crystal  case  functional  remark  log10 of the reverse-reaction rate per second with zero-point vibrational energy correction, 125 °C  log10 of the reverse-reaction rate per second with zero-point vibrational energy correction, 400 °C
unsaturated bond on a Si atom bonded to three other Si atoms, close to the interface of SiO₂ on Si(001)  0.7 Å into the Si from interface 2, total charge +1, reaction: Si-H + H on an anion → bare Si + H2  r2SCAN + transition-state theory with a kT/h prefactor  one path at one site in one model; the same calculation in HSE06 missed its lab check  7.7  10.1
Si dangling bond with three O back bonds near the interface of SiO₂ on 4H-SiC{0001} polar faces  4.6 Å into the amorphous SiO2 from interface 1, the Si face, (0001), of 4H-SiC against SiO2, total charge 0, reaction: Si• + HF → Si-F + H  RPBE + transition-state theory with a kT/h prefactor  one path at one site in one model; the released atom ends up bonded, not free; an end point may not be fully relaxed; more than one step, with one saddle converged; not checked against measurements  -29.7  -12.1
ordinary oxygen site in the vicinity of the interface of amorphous HfO₂ on amorphous InGaZnO₄  6.4 Å into the amorphous InGaZnO4 from interface 1, total charge +1, reaction: O-H → H on another O, sought towards the channel's middle  r2SCAN + transition-state theory with a kT/h prefactor  one path at one site in one model; not checked against measurements  9.8  11.3
regular In–O bond near the interface between amorphous InGaZnO₄ and amorphous Al₂O₃ on top of it  3.3 Å into the amorphous InGaZnO4 from interface 2, total charge 0, reaction: In-O + H2 → In-H + H-O  r2SCAN + transition-state theory with a kT/h prefactor  one path at one site in one model; may include a change elsewhere in the stack; the products have a lower arrangement; not checked against measurements  10.6  11.8
a Si dangling bond (backed by two O and one Si) near the interface of SiO2 on Si0.75Ge0.25(110) strained to Si  1.4 Å into the amorphous SiO2 from interface 1, total charge -1, reaction: Si-H + H in a bond of the channel → bare Si + H2  HSE06 + transition-state theory with a kT/h prefactor  one path at one site in one model; the bonds that change differ from those named; the products have a lower arrangement; this method missed its lab check  6.0  9.0
a regular Hf-O bond near the interface of amorphous HfO2 on amorphous In2O3  2.0 Å into the amorphous HfO2 from interface 1, total charge 0, reaction: Hf-O + H2 → Hf-H + H-O  r2SCAN+rVV10 + transition-state theory with a kT/h prefactor  one path at one site in one model; an end point may not be fully relaxed; the path dips below its end; the products have a lower arrangement; not checked against measurements  8.4  10.5
oxygen vacancy near the a-Al₂O₃/a-InGaZn₄O₇ interface  2.2 Å into the amorphous InGaZn4O7 from interface 1, total charge +2, reaction: H in the O vacancy + H on a nearby anion → the vacancy + H2  HISS + transition-state theory with a kT/h prefactor  one path at one site in one model; not checked against measurements  7.9  10.2
Si DB (back bonds: 2 Ge, 1 O) near the HfO₂/SiO₂/Si₀.₇₅Ge₀.₂₅(001) interface (Si₀.₇₅Ge₀.₂₅ pseudomorphic to Si)  0.4 Å into the Si0.75Ge0.25 from interface 4, the lower (001) face of Si0.75Ge0.25 against SiO2, total charge 0, reaction: Si-H + NH3 → Si-NH2 + H2  r2SCAN + transition-state theory with a kT/h prefactor  one path at one site in one model; the products have a lower arrangement; not checked against measurements  -4.8  2.7